DFT results

With rev-vdW-DF2, we obtain for H adatom on Mo(321) already carrying 5.4 SiCl species/nm² (A = 1.11 nm²) (remark: an adsorbed state may be short-lived; the layer is metastable) a shortest bond from adsorbate H to surface Mo of 1.92 Å.